DFT results

TlF, sheet
functional: LDA
me*: 0.34 m0

MgPbHfTiO6 in F-43m
functional: PBE
me*: 0.45 m0

Hf2S3Se in P3m1
functional: optB88-vdW
me*: 0.54 m0

Pb2SSe in Imma
functional: GLLB-SC
me*: 0.21 m0

ZrO2 in P42/nmc, -3.6% biaxial strain in the (110) plane
functional: revPBE
me*: 0.74 m0

MgZnH2F2 in Cmmm
functional: PBEsol
me*: 0.43 m0

BaSrHf2O6 in P4/mmm, on the lattice of BaSrTi2O6
functional: PBEsol
me*: 0.41 m0

OsSbSe in P2_1/c, +0.8% biaxial strain in the (001) plane
functional: PBEsol
me*: 0.60 m0

NbReS4, sheet, +1.2% biaxial strain in its plane
functional: PBEsol
remark: doubtful
me*: 0.87 m0

LaPb2TaO6 in C2/m, +3% biaxial strain in the (001) plane
functional: PBE
me*: 0.35 m0

SnGeSe4 in I-4
functional: MS2
me*: 0.29 m0

cubic perovskite CsCaBr3 in Pm-3m
functional: TPSS
me*: 0.34 m0